| crystal | space group | case | functional | remark | result |
|---|---|---|---|---|---|
| tetragonal Ti$_{2}$FeCo | P4/mmm | - | LDA | - | D(E) averaged from about 0.4 eV below to about 0.4 eV above E$_{F}$ 0.932 states/eV per atom; largest on-site spin moment 0.065 μ_B |
| cubic nickel disilicide | Fm$\bar{3}$m | point defect Sb$_{Si}$, 1 out of 16 | PBEsol | - | D(E) averaged from about 0.4 eV below to about 0.4 eV above E$_{F}$ 0.320 states/eV per atom |
| beta-W-type Nb$_{3}$In | - | neutral point defect V$_{In}$, 32 atoms/cell | PBEsol | - | D(E) averaged from about 0.4 eV below to about 0.4 eV above E$_{F}$ 1.328 states/eV per atom |
| TiW | Pm-3m | - | LAK | - | D(E) averaged from about 0.4 eV below to about 0.4 eV above E$_{F}$ 1.425 states/eV per atom |
| orthorhombic HfTiSi$_{4}$ | Amm2 | neutral point defect V$_{Si}$ (site 2 of 4), 30 atoms/cell | PBE | - | D(E) averaged from about 0.4 eV below to about 0.4 eV above E$_{F}$ 0.285 states/eV per atom |
| hexagonal TaMoCN | P$\bar{6}$m2 | point defect B$_{C}$, dopant: B, 12.5% | PBEsol | - | D(E) averaged from about 0.4 eV below to about 0.4 eV above E$_{F}$ 0.436 states/eV per atom |
| hexagonal NbMoN$_{2}$ | P$\bar{6}$m2 | point defect Sb$_{Mo}$, 1 out of 9 | PBEsol | - | D(E) averaged from about 0.4 eV below to about 0.4 eV above E$_{F}$ 0.356 states/eV per atom |
| orthorhombic Ti$_{2}$TaNbO$_{8}$ | Immm | - | PBE | - | D(E) averaged from about 0.4 eV below to about 0.4 eV above E$_{F}$ 0.476 states/eV per atom; spin polarization near the Fermi level 41.92 %; largest on-site spin moment 0.406 μ_B; mixing enthalpy with respect to Cmmm TiNbO$_{4}$ and Cmmm TiTaO$_{4}$ -3.197 meV per atom |
| monoclinic NbCoTe$_{2}$ | P2$_{1}$/c | - | PBE+D3(BJ) | - | D(E) averaged from about 0.4 eV below to about 0.4 eV above E$_{F}$ 0.823 states/eV per atom |
| trigonal Sn$_{2}$Ge$_{3}$Si$_{7}$ | P3m1 | point defect Sb$_{Sn}$ (next to 4 Si), 1 out of 6 | vdW-DF2 | - | D(E) averaged from about 0.4 eV below to about 0.4 eV above E$_{F}$ 0.198 states/eV per atom |
| elemental silver | - | point defect Au$_{Ag}$, 1 out of 27 | PBEsol | doubtful | D(E) averaged from about 0.4 eV below to about 0.4 eV above E$_{F}$ 0.267 states/eV per atom |
| AuCu3-type YSn$_{3}$ | Pm$\bar{3}$m | neutral point defect Sn$_{i}$, 32 atoms/cell | PBEsol | - | D(E) averaged from about 0.4 eV below to about 0.4 eV above E$_{F}$ 0.515 states/eV per atom |
| hexagonal VMoN$_{2}$ | P$\bar{6}$m2 | - | LAK | - | D(E) averaged from about 0.4 eV below to about 0.4 eV above E$_{F}$ 0.474 states/eV per atom |
| Fe3PtPdNi | Amm2 | - | r²SCAN | - | D(E) averaged from about 0.4 eV below to about 0.4 eV above E$_{F}$ 0.563 states/eV per atom; spin polarization near the Fermi level -52.91 %; largest on-site spin moment 3.136 μ_B |
| monoclinic Ge$_{3}$SiC | Cm | - | LDA | - | D(E) averaged from about 0.4 eV below to about 0.4 eV above E$_{F}$ 0.079 states/eV per atom; mixing enthalpy with respect to Cm Ge$_{3}$Si$_{2}$ and Cm Ge$_{3}$C$_{2}$ 9.556 meV per atom |
| hexagonal CaNi$_{4}$PbSi$_{2}$ | P$\bar{6}$m2 | neutral point defect Si$_{Pb}$, 32 atoms/cell | PBEsol | - | D(E) averaged from about 0.4 eV below to about 0.4 eV above E$_{F}$ 0.596 states/eV per atom |
| cubic CoAg$_{3}$ | Pm$\bar{3}$m | - | PBEsol | doubtful | D(E) averaged from about 0.4 eV below to about 0.4 eV above E$_{F}$ 1.176 states/eV per atom; spin polarization near the Fermi level -77.14 % |
| molybdenum | - | - | optB88-vdW | - | D(E) averaged from about 0.4 eV below to about 0.4 eV above E$_{F}$ 0.649 states/eV per atom |
| monoclinic Hf$_{5}$C$_{2}$N$_{3}$ | C2/m | neutral point defect V$_{C}$, 30 atoms/cell | PBEsol | - | D(E) averaged from about 0.4 eV below to about 0.4 eV above E$_{F}$ 0.256 states/eV per atom |
| HfNbCN | R3m | Bi substituting for Nb, 1 in 7 | PBEsol | - | D(E) averaged from about 0.4 eV below to about 0.4 eV above E$_{F}$ 0.302 states/eV per atom |
| monoclinic Pt$_{4}$S$_{2}$Se$_{5}$Te | Cm | - | r2SCAN+rVV10 | - | D(E) averaged from about 0.4 eV below to about 0.4 eV above E$_{F}$ 0.152 states/eV per atom |
| trigonal Ge$_{2}$PbC$_{3}$ | P3m1 | neutral point defect V$_{C}$ (site 2 of 3), 24 atoms/cell | r²SCAN | - | D(E) averaged from about 0.4 eV below to about 0.4 eV above E$_{F}$ 0.202 states/eV per atom |
| Hf4TiCN4 | Cm | neutral N vacancy (site 1 of 4), 30-atom cell | PBE | - | D(E) averaged from about 0.4 eV below to about 0.4 eV above E$_{F}$ 0.302 states/eV per atom |
| rhombohedral LiFe$_{6}$Ge$_{4}$ | R$\bar{3}$m | - | PBEsol | not the ground state | D(E) averaged from about 0.4 eV below to about 0.4 eV above E$_{F}$ 0.753 states/eV per atom; spin polarization near the Fermi level -51.95 %; largest on-site spin moment 1.588 μ_B |
| RhCo3 | P-6m2 | - | PBE | - | D(E) averaged from about 0.4 eV below to about 0.4 eV above E$_{F}$ 1.044 states/eV per atom; spin polarization near the Fermi level -32.52 %; largest on-site spin moment 1.826 μ_B |
| MoAlB MAB phase | - | neutral point defect V$_{Mo}$, 30 atoms/cell | rSCAN | - | D(E) averaged from about 0.4 eV below to about 0.4 eV above E$_{F}$ 0.275 states/eV per atom |
| tetragonal germanium | I4$_{1}$/amd | neutral point defect V$_{Ge}$, biaxially strained by +1% in the (001) plane, cell of 32 atoms | PBE | - | D(E) averaged from about 0.4 eV below to about 0.4 eV above E$_{F}$ 0.231 states/eV per atom |
| trigonal HfTaNb$_{2}$N$_{4}$ | P3m1 | neutral point defect V$_{Nb}$ (site 2 of 2), 32 atoms/cell | r2SCAN+rVV10 | - | D(E) averaged from about 0.4 eV below to about 0.4 eV above E$_{F}$ 0.270 states/eV per atom |
| cubic KNa | Pm$\bar{3}$m | - | r²SCAN | - | D(E) averaged from about 0.4 eV below to about 0.4 eV above E$_{F}$ 0.571 states/eV per atom |
| tetragonal TiWRh$_{2}$ | P4/mmm | - | r²SCAN | - | D(E) averaged from about 0.4 eV below to about 0.4 eV above E$_{F}$ 0.802 states/eV per atom |
| Ti2PdZn | P4/mmm | neutral Pd-on-Zn antisite, under +2% of biaxial strain in the (001) plane, 32-atom cell | PBEsol | - | D(E) averaged from about 0.4 eV below to about 0.4 eV above E$_{F}$ 1.185 states/eV per atom |
| cubic Laves phase Au$_{2}$Bi | - | point defect Sb$_{Bi}$, 1 out of 8 | r²SCAN | doubtful | D(E) averaged from about 0.4 eV below to about 0.4 eV above E$_{F}$ 0.211 states/eV per atom |